First-principles data

Within PBE, a nanosheet of TiSeTe (fixed MoSeTe cell) is found to have an average DOS within approximately ±0.2 eV of the Fermi level of 0.765 states/eV per atom.

GaBSb2 in R3m was studied in PBEsol, where its average DOS within approximately ±0.2 eV of the Fermi level equals 0.067 states/eV per atom.